According to HSEsol, the H–Sr complex (H_{i}–Sr_{La}) in rhombohedral lanthanum aluminium oxide (space group R-3c, no. 167) (most stable configuration of each charge state) (remark: rough, as the host's stress is far from linear; the pair may not be bound; depends on the cell's size; not checked against measurements) has a shift per unit pressure of the (0/-2) defect level measured from the valence band edge, E_T − E_V of 12 meV/GPa and a pressure coefficient of the energy separation from the (0/-2) level up to the CBM of -23 meV/GPa.